| formula | symmetry | experimental value | theory | result |
|---|---|---|---|---|
| V$_2$GaMnO$_8$ | No. 2 | - | r²SCAN+U | density 4.24 g/cm³; energy above competing phases 24 meV/atom |
| Mn2Ru(CN)6 | P-31m | - | r²SCAN | density 2.88 g/cm³; energy above competing phases 149 meV/atom; cohesive energy 5.83 eV/atom |
| rock salt cesium iodide | - | CsI (Pm-3m): density = 4.52 g/cm³ (single crystal, 293 K), cohesive energy = 127 kcal/mol (eight-coordinate structure) | r²SCAN | density 3.65 g/cm³; cohesive energy 2.74 eV/atom |
| CuNa$_2$SbTe$_4$ | No. 121 | - | r²SCAN+rVV10 | density 4.45 g/cm³; energy above competing phases 179 meV/atom; cohesive energy 2.73 eV/atom; states at Fermi level 0.10 per eV per atom |